First-principles data

With LC-ωPBE-D3(BJ)/SMD//B3LYP-D4, we obtain for the aqueous SiH(OH)2-H + HF reaction (Si-H cleavage) (1 M etchant, 3 more waters treated explicitly, associative channel) (remark: this method missed its lab check) a Gibbs energy barrier at 25 °C (largest rise from the reactants or any minimum reached first) of 70.3 kJ/mol and a log10 of the Eyring rate per bond in s⁻¹ (25 °C, 1 mol/L of etchant) of 0.5.

With PBE0-D3(BJ)/SMD//B3LYP-D4, we obtain for the aqueous cleavage of the Ge-Ge bond of Ge(OH)3-GeH3 (a cluster model of germanium) by OH⁻ with N(CH3)4⁺ (3 further explicit waters, etchant at 1 mol/L, its parts already together, associative path) (remark: this method missed its lab check; ωB97M-V's barriers for Ge and SiGe are far above those from measured etch rates) a Gibbs energy barrier at 25 °C (largest rise from the reactants or any minimum reached first) of 66.0 kJ/mol and a log10 of the Eyring rate per bond in s⁻¹ (25 °C, 1 mol/L of preassociated etchant) of 1.2.

With ωB97M-V/SMD//B3LYP-D4, we obtain for the cleavage of the Ga–Sb bond by aqueous OH⁻ in the GaCl2(H2O)-SbH2 cluster model of GaSb (with 3 extra water molecules treated explicitly, 1 mol L⁻¹ etchant, via hydrolysis) (remark: this method missed its lab check; the metal has fewer neighbors than in many solids, so may react far more easily than its film; the metal may hold too few waters; ωB97M-V's barriers on metals are below measured ones) a Gibbs energy barrier at 25 °C (largest rise from the reactants or any minimum reached first) of 99.0 kJ/mol and a log10 of the Eyring rate per bond in s⁻¹ (25 °C, 1 mol/L of etchant) of -4.6.

With ωB97M-V/SMD//B3LYP-D4, we obtain for the aqueous oxidation of the In-As bond of In(OH)2(H2O)-AsH2 (a cluster model of InAs) by H2O2 (1 further explicit water, etchant at 1 mol/L, an alternative to the lowest path found, multistep oxidation) (remark: this method missed its lab check; probably too high, as this functional overestimates saddles with a long O-O bond; the metal has fewer neighbors than in many solids, so may react far more easily than its film; the metal may hold too few waters; ωB97M-V's barriers on metals are below measured ones) a Gibbs energy barrier at 25 °C (largest rise from the reactants or any minimum reached first) of 122.0 kJ/mol.

Calculations on Si-Si bond cleavage in Si(NH2)3-SiH3 by HF2⁻ in aqueous solution (Si-rich SiN_x cluster model) (microsolvated by 3 extra waters, 1 mol/L etchant, associative route, not the most favorable path found) with PBE0-D3(BJ)/SMD//B3LYP-D4 (remark: this method missed its lab check) yield a Gibbs energy barrier at 25 °C (largest rise from the reactants or any minimum reached first) of 75.9 kJ/mol.

Calculations on the wet-etch step in which H3PO4 and H3O⁺ in water jointly break the Si-O bond of the SiO2 cluster model Si(OSiH3)F2-OSiH3 (3 more waters included explicitly, 1 mol dm⁻³ etchant with its components already associated, proceeds associatively) with r2SCAN-D4/SMD//B3LYP-D4 (remark: this method missed its lab check) yield a Gibbs energy barrier at 25 °C (largest rise from the reactants or any minimum reached first) of 70.6 kJ/mol and a log10 of the Eyring rate per bond in s⁻¹ (25 °C, 1 mol/L of preassociated etchant) of 0.4.

Calculations on the aqueous cleavage of the Si-Si bond of Si(OH)3-SiH2CH3 (a cluster model of carbon-doped silicon) by F⁻ (microsolvated by 3 extra waters, 1 mol/L etchant, associative route, not the most favorable path found) with DLPNO-CCSD(T)/CBS//B3LYP-D4 plus ωB97M-V/SMD solvation (remark: this method missed its lab check) yield a Gibbs energy barrier at 25 °C (largest rise from the reactants or any minimum reached first) of 76.3 kJ/mol.

With ωB97M-V/C-PCM//B3LYP-D4, we obtain for Al-N bond breaking by HCl(aq) in AlN modeled as an Al(OH)F(H2O)-NHAl(OH)2(H2O) cluster (1 M pre-complexed etchant, +3 explicit H2O, new metal-ligand bond forms first) (remark: this method missed its lab check; the metal has fewer neighbors than in many solids, so may react far more easily than its film; the metal may hold too few waters; ωB97M-V's barriers on metals are below measured ones; forms with a further bridge, which can be much lower, were left out) a Gibbs energy barrier at 25 °C (largest rise from the reactants or any minimum reached first) of 92.3 kJ/mol and a log10 of the Eyring rate per bond in s⁻¹ (25 °C, 1 mol/L of preassociated etchant) of -3.4.

Calculations on the aqueous cleavage of the Si-O bond of Si(OH)F2-OSi(OH)3 (a cluster model of SiO2) by HF with H3PO4 (3 further explicit waters, etchant at 1 mol/L, its parts already together, an alternative to the lowest path found, associative path) with ωB97M-V/C-PCM//B3LYP-D4 (remark: this method missed its lab check) yield a Gibbs energy barrier at 25 °C (largest rise from the reactants or any minimum reached first) of 54.1 kJ/mol.

With LC-ωPBE-D3(BJ)/SMD//B3LYP-D4, we obtain for the aqueous cleavage of the Si-N bond of SiF3-NHCH3 (a cluster model of SiCN) by HF2⁻ (3 further explicit waters, etchant at 1 mol/L, associative path) (remark: this method missed its lab check; ωB97M-V's Si-N barriers are far below those from measured etch rates) a Gibbs energy barrier at 25 °C (largest rise from the reactants or any minimum reached first) of 65.8 kJ/mol and a log10 of the Eyring rate per bond in s⁻¹ (25 °C, 1 mol/L of etchant) of 1.3.

With ωB97M-V/SMD//B3LYP-D4, we obtain for the aqueous cleavage of the Si-N bond of Si(OPO(OH)2)(OH)2-NHSiH3 (a cluster model of nitride in phosphoric acid) by HF2⁻ with NH4⁺ (3 more waters included explicitly, 1 mol dm⁻³ etchant with its components already associated, proceeds associatively) (remark: this method missed its lab check; ωB97M-V's Si-N barriers are far below those from measured etch rates) a Gibbs energy barrier at 25 °C (largest rise from the reactants or any minimum reached first) of 19.6 kJ/mol and a log10 of the Eyring rate per bond in s⁻¹ (25 °C, 1 mol/L of preassociated etchant) of 9.4.

Calculations on the aqueous cleavage of the Si-N bond of SiCl(OH)2-NHSiH3 (a cluster model of nitride with leftover Cl) by H2F3⁻ (1 M etchant, 3 more waters treated explicitly, associative channel) with ωB97M-V/C-PCM//B3LYP-D4 (remark: this method missed its lab check; ωB97M-V's Si-N barriers are far below those from measured etch rates) yield a Gibbs energy barrier at 25 °C (largest rise from the reactants or any minimum reached first) of 38.1 kJ/mol and a log10 of the Eyring rate per bond in s⁻¹ (25 °C, 1 mol/L of etchant) of 6.1.

With LC-ωPBE-D3(BJ)/SMD//B3LYP-D4, we obtain for the cleavage of the Si–Si bond in the Si cluster model Si(SiH3)(OH)2-SiH3 by aqueous F⁻ (1 further explicit water, etchant at 1 mol/L, associative path) (remark: this method missed its lab check; with so few waters the barrier may be far off) a Gibbs energy barrier at 25 °C (largest rise from the reactants or any minimum reached first) of 27.0 kJ/mol and a log10 of the Eyring rate per bond in s⁻¹ (25 °C, 1 mol/L of etchant) of 8.1.

Calculations on the aqueous oxidation of the Si-Si bond of Si(OH)3-SiH2PH2 (a cluster model of phosphorus-doped silicon) by H2O2 (microsolvated by 3 additional H2O, c(etchant) = 1 mol/L, oxidation in multiple steps) with PBE0-D3(BJ)/SMD//B3LYP-D4 (remark: this method missed its lab check) yield a Gibbs energy barrier at 25 °C (largest rise from the reactants or any minimum reached first) of 91.6 kJ/mol and a log10 of the Eyring rate per bond in s⁻¹ (25 °C, 1 mol/L of etchant) of -3.3.

With PBE0-D3(BJ)/SMD//B3LYP-D4, we obtain for the aqueous cleavage of the Si-Si bond of SiF3-SiF3 (a cluster model of silicon) by water (pure water, 3 explicit water molecules added, via the associative pathway) (remark: this method missed its lab check) a Gibbs energy barrier at 25 °C (largest rise from the reactants or any minimum reached first) of 57.7 kJ/mol and a log10 of the Eyring rate per bond in s⁻¹ (25 °C, in pure water) of 2.7.

Calculations on aqueous scission of the Si-Si bond in Si(OH)F-Si by water, assisted by H3PO4, on the edge of a 10-atom silicon cage terminated with H, a cluster model of Si (100) (1 M etchant, 3 more waters treated explicitly, associative channel) with PBE0-D3(BJ)/SMD//B3LYP-D4 (remark: this method missed its lab check) yield a Gibbs energy barrier at 25 °C (largest rise from the reactants or any minimum reached first) of 85.4 kJ/mol and a log10 of the Eyring rate per bond in s⁻¹ (25 °C, 1 mol/L of etchant) of -2.2.

With LC-ωPBE-D3(BJ)/SMD//B3LYP-D4, we obtain for acid hydrolysis of the Si-O bond of Si(C6H5)(OH)2-OSiH3 by H3O⁺ in water (cluster model of a low-k film or silane monolayer) (extra explicit waters: 3, etchant: 1 M, mechanism: direct (no adduct), path: alternative to the lowest found) (remark: this method missed its lab check; probably too high, as the hydronium must stay beside the bond) a Gibbs energy barrier at 25 °C (largest rise from the reactants or any minimum reached first) of 86.5 kJ/mol.

With ωB97M-V/SMD//B3LYP-D4, we obtain for Si–O bond scission by H2PO4⁻(aq) in the As-doped oxide cluster model Si(OH)3-OAs(OH)2 (microsolvated by 3 extra waters, 1 mol/L etchant, associative route, not the most favorable path found) (remark: this method missed its lab check) a Gibbs energy barrier at 25 °C (largest rise from the reactants or any minimum reached first) of 59.1 kJ/mol.

With DLPNO-CCSD(T)/CBS//B3LYP-D4 plus ωB97M-V/SMD solvation, we obtain for Ge–N bond cleavage in GeF3-NH2 (a cluster model of an oxidized germanium nitride surface) by HCl in aqueous solution (3 more waters included explicitly, 1 mol dm⁻³ etchant with its components already associated, proceeds associatively) (remark: this method missed its lab check) a Gibbs energy barrier at 25 °C (largest rise from the reactants or any minimum reached first) of 86.9 kJ/mol and a log10 of the Eyring rate per bond in s⁻¹ (25 °C, 1 mol/L of preassociated etchant) of -2.4.

With r2SCAN-D4/SMD//B3LYP-D4, we obtain for the Ge(OH)F2-SiH3 + CH3C(O)OOH reaction in water (Ge-Si bond oxidation, cluster model of SiGe) (microsolvated by 3 additional H2O, c(etchant) = 1 mol/L, oxidation in multiple steps) (remark: this method missed its lab check; B3LYP-D4 and ωB97M-V disagree, so the saddle may be misplaced; ωB97M-V's barriers for Ge and SiGe are far above those from measured etch rates) a Gibbs energy barrier at 25 °C (largest rise from the reactants or any minimum reached first, even off the path) of 32.5 kJ/mol and a log10 of the Eyring rate per bond in s⁻¹ (25 °C, 1 mol/L of etchant) of 7.1.

With ωB97M-V/SMD//B3LYP-D4, we obtain for In-O cleavage by H3PO4(aq) in a model of In silicate (cluster: [In(OH)3-OSi(OH)3]⁻) (1 M etchant, 3 more waters treated explicitly, bond from the metal to the incoming group forms first) (remark: this method missed its lab check; a structure keeps a stray imaginary mode; the metal has fewer neighbors than in many solids, so may react far more easily than its film; the metal may hold too few waters; ωB97M-V's barriers on metals are below measured ones; forms with a further bridge, which can be much lower, were left out) a Gibbs energy barrier at 25 °C (largest rise from the reactants or any minimum reached first) of 40.7 kJ/mol.

With ωB97M-V/SMD//B3LYP-D4, we obtain for the aqueous cleavage of the Si-Si bond of SiH2F-SiH3 (a cluster model of silicon) by water (helped by H3PO4) (3 further explicit waters, etchant at 1 mol/L, associative path) (remark: this method missed its lab check; the vibrations don't confirm a saddle) a Gibbs energy barrier at 25 °C (largest rise from the reactants or any minimum reached first) of 103.7 kJ/mol, a log10 of the Eyring rate per bond in s⁻¹ (25 °C, 1 mol/L of etchant) of -5.4 and a log10 of the second-order Eyring rate constant per bond in L mol⁻¹ s⁻¹ (25 °C, dilute limit) of -5.4.

Calculations on the H2SO5-induced oxidation in water of the Ge–Si linkage in a GeH2(OH)–SiH3 cluster representing SiGe (3 additional explicit waters, 1 M preassociated etchant, alternative (not the lowest) path, one-step oxidation) with r2SCAN-D4/SMD//B3LYP-D4 (remark: this method missed its lab check; ωB97M-V's barriers for Ge and SiGe are far above those from measured etch rates) yield a Gibbs energy barrier at 25 °C (largest rise from the reactants or any minimum reached first) of 64.9 kJ/mol.

Calculations on the aqueous cleavage of the In-As bond of In(OH)2(H2O)-AsH2 (a cluster model of InAs) by OH⁻ (4 further explicit waters, etchant at 1 mol/L, hydrolysis) with ωB97M-V/C-PCM//B3LYP-D4 (remark: this method missed its lab check; the metal has fewer neighbors than in many solids, so may react far more easily than its film; the metal may hold too few waters; ωB97M-V's barriers on metals are below measured ones) yield a Gibbs energy barrier at 25 °C (largest rise from the reactants or any minimum reached first) of 108.6 kJ/mol and a log10 of the Eyring rate per bond in s⁻¹ (25 °C, 1 mol/L of etchant) of -6.2.